We ran DFT-r2SCAN on Ca3PbS4 (space group P4/mmm) and found that its mean electron mass is 0.21 m_e.
When Mg2La2Pd (space group I4/mmm) is calculated with DFT-r2SCAN, the energy of formation is -0.35 eV/atom.
When rhombohedral Mg₂Cd₃SeTe₄ (space group R3m) (+0.8% isotropic strain within the (101̄0) plane) is calculated with DFT-HSE06, the volume is 33.6 Å³/atom.
When Mg2Cd2S3Se (space group P3m1) is calculated with DFT-r2SCAN, the lowest optical phonon at the zone centre (negative if imaginary) is 33.55 cm⁻¹.
We ran DFT-HSE06 on tetragonal CaLa (space group P4/nmm) and found that its density of states within about 0.2 eV of the Fermi level is 1.081 states/eV per atom.
We ran vdW-DF3-opt1 on HfTiOS (space group R3m) and found that its volume is 13.0 Å³/atom.
When Ta6AlGa (space group Pm-3) is calculated with DFT-HSE06, the calculated band gap is 0.00 eV.
When monoclinic Cu₃PSSe₃ (space group Cm) is calculated with PET-OMat-S (machine-learned potential), the energy of formation is -0.18 eV/atom.